Calculated properties

Within ωB97X-D3(BJ), the gas-phase encounter complex of WCl₅ and Si(CH₃)(OSiH₃)₃ leading to W(CH₃)Cl₄ and SiCl(OSiH₃)₃ (doublet; second reactant: a molecular model of a methyl; surface modeled: a low-k organosilicate) is found to have an interatomic distance R(W-Cl) for the bond cleaved during the reaction of 2.33 Å, a W-Cl Mayer bond order (bond broken by the reaction) of 0.99, an interatomic distance R(Si-C) for the bond cleaved during the reaction of 1.83 Å, a Si-C Mayer bond order (bond broken by the reaction) of 1.28, a separation of the tungsten and carbon atoms between which the reaction forms a bond of 4.37 Å and a MBO(W–C) for the bond formed during the reaction of 0.00.

the transition state of the gas-phase silylation WO2Cl2 + Si2H6 → WO2(SiH3)Cl + SiH3Cl (singlet path) was studied in ωB97X-D3(BJ), where its d(W–Cl) of the breaking bond equals 2.53 Å, its W-Cl Mayer bond order (breaking bond) equals 0.52, its d(Si–Si) of the breaking bond equals 2.87 Å, its MBO of the breaking Si–Si bond equals 0.24, its forming W–Si bond length equals 2.54 Å and its Mayer bond order of the incipient W···Si bond equals 0.83.

Within ωB97X-V, TS(WOCl₄ + SiH₄ → WO(SiH₃)Cl₃ + HCl, gas-phase silylation) (on the singlet potential energy surface) is found to have a d(W–Cl) of the breaking bond of 2.70 Å, a W-Cl Mayer bond order (breaking bond) of 0.50, a d(H–Si) of the breaking bond of 1.80 Å, a H-Si Mayer bond order (breaking bond) of 0.32, a forming W–Si bond length of 2.82 Å and a Mayer bond order of the incipient W···Si bond of 0.56.

Within ωB97X-D3(BJ), the transition state of the gas-phase reaction WCl5 + Si(CH3)(OSiH3)3 → W(CH3)Cl4 + SiCl(OSiH3)3 (doublet path; second reactant: a molecular model of a methyl; surface modeled: a low-k organosilicate) is found to have a d(W–Cl) of the breaking bond of 2.51 Å, a W-Cl Mayer bond order (breaking bond) of 0.52, a d(Si–C) of the breaking bond of 2.31 Å, a Si-C Mayer bond order (breaking bond) of 0.35, a forming W–C bond length of 2.19 Å and a Mayer bond order of the incipient W···C bond of 0.87.

the product complex for WCl₅ + SiH(NH₂)₃ → WHCl₄ + SiCl(NH₂)₃ in the gas phase (doublet; second reactant: a molecular model of a hydride on nitride; surface modeled: silicon nitride) was studied in ωB97X-D3(BJ), where its interatomic distance R(W-Cl) for the bond cleaved during the reaction equals 4.17 Å, its W-Cl Mayer bond order (bond broken by the reaction) equals 0.00, its interatomic distance R(Si-H) for the bond cleaved during the reaction equals 3.23 Å, its Si-H Mayer bond order (bond broken by the reaction) equals 0.00, its separation of the tungsten and hydrogen atoms between which the reaction forms a bond equals 1.69 Å and its MBO(W–H) for the bond formed during the reaction equals 0.91.

the gas-phase reaction WCl5 + Si(OH)(OSiH3)3 → W(OH)Cl4 + SiCl(OSiH3)3 (second reactant: a molecular model of a lone silanol; surface modeled: silica) was studied in ωB97X-D3(BJ), where its reacting W-Cl bond length in reactant 1 equals 2.30 Å, its Mayer bond order (MBO) of the reactive W–Cl bond in the first reactant equals 1.10, its W Hirshfeld charge (first reactant) equals 0.51 e, its length of the silicon–oxygen bond that reacts in the second reactant equals 1.63 Å, its Si-O Mayer BO (reacting bond, reactant 2) equals 1.34 and its reaction-site Si charge in the second reactant from Hirshfeld population analysis equals 0.61 e.

Within ωB97X-D3(BJ), the saddle point for the gas-phase WOCl₄ + AlH(CH₃)₂ → WH(O)Cl₃ + Al(CH₃)₂Cl ligand-exchange reaction (reaction step 2 of 2 on the singlet potential energy surface) is found to have an interatomic distance R(W-Cl) for the bond cleaved during the reaction of 3.21 Å, a W-Cl Mayer bond order (bond broken by the reaction) of 0.18, an interatomic distance R(Al-H) for the bond cleaved during the reaction of 1.86 Å, an Al-H Mayer bond order (bond broken by the reaction) of 0.18, a separation of the tungsten and hydrogen atoms between which the reaction forms a bond of 1.75 Å and a MBO(W–H) for the bond formed during the reaction of 0.69.

the pre-reactive complex in the gas-phase insertion reaction of WOCl₄ with SiH₂ to give WO(SiH₂Cl)Cl₃ (singlet spin state) was studied in ωB97X-D3(BJ), where its interatomic distance R(W-Cl) for the bond cleaved during the reaction equals 2.42 Å, its W-Cl Mayer bond order (bond broken by the reaction) equals 0.65, its separation of the tungsten and silicon atoms between which the reaction forms a bond equals 3.16 Å, its MBO(W–Si) for the bond formed during the reaction equals 0.22, its separation of the silicon and chlorine atoms between which the reaction forms a bond equals 2.35 Å and its MBO(Si–Cl) for the bond formed during the reaction equals 0.60.

the pre-reaction complex in the gas-phase reaction of WCl₅ with Si(OH)(OSiH₃)₃ to give W(OSi(OSiH₃)₃)Cl₄ and HCl (doublet; second reactant: a molecular model of a lone silanol; surface modeled: silica) was studied in ωB97X-D3(BJ), where its interatomic distance R(W-Cl) for the bond cleaved during the reaction equals 2.32 Å, its W-Cl Mayer bond order (bond broken by the reaction) equals 1.05, its interatomic distance R(H-O) for the bond cleaved during the reaction equals 0.97 Å, its H-O Mayer bond order (bond broken by the reaction) equals 0.88, its separation of the tungsten and oxygen atoms between which the reaction forms a bond equals 2.18 Å and its MBO(W–O) for the bond formed during the reaction equals 0.39.

the gas-phase reaction WCl5 + HOSiH2OSiH2OH → W(OSiH2OSiH2OH)Cl4 + HCl (second reactant: a molecular model of a pair of neighbouring silanols; surface modeled: silica) was studied in ωB97X-D3(BJ), where its reacting W-Cl bond length in reactant 1 equals 2.30 Å, its Mayer bond order (MBO) of the reactive W–Cl bond in the first reactant equals 1.10, its W Hirshfeld charge (first reactant) equals 0.51 e, its H-O distance (shorter reacting bond in the second reactant) equals 0.96 Å, its H-O Mayer bond order (shorter reacting bond in the second reactant) equals 0.94 and its H-O distance (longer reacting bond in the second reactant) equals 0.97 Å.

a ligand-transfer intermediate in the gas-phase reaction WOCl₄ + AlH(CH₃)₂ → WH(O)Cl₃ + Al(CH₃)₂Cl (spin singlet, original and newly formed bonds coexisting) was studied in ωB97X-V, where its interatomic distance R(W-Cl) for the bond cleaved during the reaction equals 2.58 Å, its W-Cl Mayer bond order (bond broken by the reaction) equals 0.48, its interatomic distance R(Al-H) for the bond cleaved during the reaction equals 1.84 Å, its Al-H Mayer bond order (bond broken by the reaction) equals 0.27, its separation of the tungsten and hydrogen atoms between which the reaction forms a bond equals 1.78 Å and its MBO(W–H) for the bond formed during the reaction equals 0.63.

Within ωB97X-D3(BJ), the transition state of the gas-phase ligand exchange WCl6 + SiH3N(CH3)2 → W(N(CH3)2)Cl5 + SiH3Cl (singlet path) is found to have a d(W–Cl) of the breaking bond of 2.69 Å, a W-Cl Mayer bond order (breaking bond) of 0.47, a d(Si–N) of the breaking bond of 2.28 Å, a Si-N Mayer bond order (breaking bond) of 0.34, a forming W–N bond length of 2.16 Å and a Mayer bond order of the incipient W···N bond of 0.73.

Within ωB97X-D3(BJ), the pre-reaction complex of the gas-phase protolysis WCl₅ + (CH₃)₂NNH₂ → W(CH₃N(CH₃)NH)Cl₄ + HCl (spin multiplicity 2) is found to have an interatomic distance R(W-Cl) for the bond cleaved during the reaction of 2.28 Å, a W-Cl Mayer bond order (bond broken by the reaction) of 1.12, an interatomic distance R(H-N) for the bond cleaved during the reaction of 1.02 Å, a H-N Mayer bond order (bond broken by the reaction) of 0.94, a separation of the tungsten and nitrogen atoms between which the reaction forms a bond of 2.29 Å and a MBO(W–N) for the bond formed during the reaction of 0.51.

the reactant-side complex (gas-phase protolysis, WOCl₄ + CH₃OH → WO(CH₃O)Cl₃ + HCl) (singlet spin state) was studied in ωB97X-D3(BJ), where its interatomic distance R(W-Cl) for the bond cleaved during the reaction equals 2.32 Å, its W-Cl Mayer bond order (bond broken by the reaction) equals 1.01, its interatomic distance R(H-O) for the bond cleaved during the reaction equals 0.97 Å, its H-O Mayer bond order (bond broken by the reaction) equals 0.94, its separation of the tungsten and oxygen atoms between which the reaction forms a bond equals 2.38 Å and its MBO(W–O) for the bond formed during the reaction equals 0.26.

Within ωB97X-D3(BJ), the reactant-side complex (gas-phase protolysis, WCl₅ + CH₃OH → W(CH₃O)Cl₄ + HCl) (spin multiplicity 2) is found to have an interatomic distance R(W-Cl) for the bond cleaved during the reaction of 2.33 Å, a W-Cl Mayer bond order (bond broken by the reaction) of 1.01, an interatomic distance R(H-O) for the bond cleaved during the reaction of 0.97 Å, a H-O Mayer bond order (bond broken by the reaction) of 0.92, a separation of the tungsten and oxygen atoms between which the reaction forms a bond of 2.21 Å and a MBO(W–O) for the bond formed during the reaction of 0.39.

the vapor-phase ligand metathesis of WOCl₄ with BH₃ giving WH(O)Cl₃ and BH₂Cl was studied in ωB97X-D3(BJ), where its reacting W-Cl bond length in reactant 1 equals 2.28 Å, its Mayer bond order (MBO) of the reactive W–Cl bond in the first reactant equals 1.10, its W Hirshfeld charge (first reactant) equals 0.69 e, its length of the boron–hydrogen bond that reacts in the second reactant equals 1.20 Å, its B-H Mayer BO (reacting bond, reactant 2) equals 0.98 and its Hirshfeld partial charge on the B atom of the second reactant equals 0.18 e.

the transition state of the gas-phase reaction WCl5 + cyclo[NHSiH2NHSiH2] → W(cyclo[NSiH2NHSiH2])Cl4 + HCl (doublet path; second reactant: a molecular model of a silazane ring of two Si; surface modeled: silicon nitride) was studied in ωB97X-D3(BJ), where its d(W–Cl) of the breaking bond equals 2.68 Å, its W-Cl Mayer bond order (breaking bond) equals 0.45, its d(H–N) of the breaking bond equals 1.46 Å, its H-N Mayer bond order (breaking bond) equals 0.21, its forming W–N bond length equals 1.97 Å and its Mayer bond order of the incipient W···N bond equals 0.93.

Within ωB97X-D3(BJ), the gas-phase reaction WCl5 + Si(O)(OSiH3)2 → W(OSiCl(OSiH3)2)Cl4 (second reactant: a molecular model of a silanone, which is an Si=O; surface modeled: silica) is found to have a separation in the product of the tungsten and chlorine atoms whose bond was cleaved of 4.71 Å, a product Mayer bond order for the broken tungsten–chlorine bond of 0.00, a length of the newly formed W–O bond in the product of 1.80 Å, a Mayer bond order between the newly bonded W and O atoms in the product of 1.24, a length of the newly formed Si–Cl bond in the product of 2.01 Å and a Mayer bond order between the newly bonded Si and Cl atoms in the product of 1.29.

Within ωB97X-D3(BJ), the gas-phase reaction WF6 + SiCl(OSiH3)3 → WClF5 + SiF(OSiH3)3 (second reactant: a molecular model of a chloride; surface modeled: silica) is found to have an interatomic distance R(W-Cl) of the newly created bond in the first product of 2.26 Å, a Mayer bond order (MBO) of the newly formed W–Cl bond in the first product of 1.21, a first product's Hirshfeld charge on tungsten of 0.91 e, a Si–F internuclear separation for the new bond in the second-listed product of 1.58 Å, a MBO(Si–F) for the new bond in the second product of 1.22 and a Si Hirshfeld charge (reaction site, product 2) of 0.63 e.

Within ωB97X-D3(BJ), the homogeneous gas-phase protolytic reaction between WOCl₄ and CH₃OH producing WO(CH₃O)Cl₃ and HCl is found to have a reacting W-Cl bond length in reactant 1 of 2.28 Å, a Mayer bond order (MBO) of the reactive W–Cl bond in the first reactant of 1.10, a W Hirshfeld charge (first reactant) of 0.69 e, a length of the hydrogen–oxygen bond that reacts in the second reactant of 0.96 Å and a H-O Mayer BO (reacting bond, reactant 2) of 0.98.

Within ωB97X-D3(BJ), the reactant-side complex (gas-phase protolysis, WO₂Cl₂ + HCOOH → WO₂(HCOO)Cl + HCl) (singlet spin state) is found to have an interatomic distance R(W-Cl) for the bond cleaved during the reaction of 2.27 Å, a W-Cl Mayer bond order (bond broken by the reaction) of 1.08, an interatomic distance R(H-O) for the bond cleaved during the reaction of 1.00 Å, a H-O Mayer bond order (bond broken by the reaction) of 0.89, a separation of the tungsten and oxygen atoms between which the reaction forms a bond of 2.40 Å and a MBO(W–O) for the bond formed during the reaction of 0.24.

Within ωB97X-D3(BJ), a ligand-transfer intermediate in the gas-phase reaction WCl₆ + AlI₃ → WCl₅I + AlClI₂ (singlet spin state, has both the bonds the reaction breaks and those it forms, lies off the path) is found to have an interatomic distance R(W-Cl) for the bond cleaved during the reaction of 2.69 Å, a W-Cl Mayer bond order (bond broken by the reaction) of 0.50, an interatomic distance R(Al-I) for the bond cleaved during the reaction of 2.57 Å, an Al-I Mayer bond order (bond broken by the reaction) of 0.75, a separation of the tungsten and iodine atoms between which the reaction forms a bond of 2.89 Å and a MBO(W–I) for the bond formed during the reaction of 0.72.

Within ωB97X-D3(BJ), the gas-phase protolysis WCl5 + N2H4 → W(NH2NH)Cl4 + HCl is found to have a reacting W-Cl bond length in reactant 1 of 2.30 Å, a Mayer bond order (MBO) of the reactive W–Cl bond in the first reactant of 1.10, a W Hirshfeld charge (first reactant) of 0.51 e, a length of the hydrogen–nitrogen bond that reacts in the second reactant of 1.02 Å and a H-N Mayer BO (reacting bond, reactant 2) of 0.99.

the homogeneous gas-phase silylation step WO₂Cl₂ + Si₂H₆ → WO₂(SiH₃)Cl + SiH₃Cl was studied in ωB97X-D3(BJ), where its reacting W-Cl bond length in reactant 1 equals 2.25 Å, its Mayer bond order (MBO) of the reactive W–Cl bond in the first reactant equals 1.09, its W Hirshfeld charge (first reactant) equals 0.78 e, its silicon-silicon internuclear separation in the reacting bond of the second reactant equals 2.33 Å, its Mayer bond index of the reacting Si–Si bond of the second reactant equals 0.95 and its reaction-site Si charge in the second reactant from Hirshfeld population analysis equals 0.2 e.